Computed values

* (100)-oriented VZnGa₂ surface in I4̄m2, 7.3 Å slab: HSE06 (remark: doubtful: the cells may be in different spin or electronic states, so their differences needn't come from the stated change) D(E) averaged from about 0.2 eV below to about 0.2 eV above E_F 0.403 states/eV per atom
* PbTiO₃ in C2/c: PBEsol calculated largest E_g near the Fermi energy 2.675 eV, calculated E_LUMO − E_HOMO 2.675 eV
* (100)-oriented YRuSn₃ surface in I4mm, 9.3 Å slab: r2SCAN+SOC (remark: doubtful: the cells may differ in a second way, such as a distortion that only some of them made, so their differences needn't come from the stated change) vacuum work function 4.27 eV
* Cs₂MgCdP₂ in P4̄m2: DD-r2SCANH calculated largest E_g near the Fermi energy 1.917 eV, calculated E_LUMO − E_HOMO 1.917 eV
* Ir5Al6 in Immm: SevenNet-0 (machine-learned potential) ΔE_f -0.92 eV/atom
* (110)-oriented YScPd₂ surface in P4/mmm, 4.7 Å slab: MS-PBEl (remark: doubtful) D(E) averaged from about 0.2 eV below to about 0.2 eV above E_F 0.793 states/eV per atom
* InAl₅As₆ in Pm: TPSS harmonic mean of the directional hole effective masses 0.247 m_0
* Mg₃Au₂In in Pmc2₁, substitutional Sn impurity at the In site, 1 of 4 replaced: PBEsol energy of substitution 0.05 eV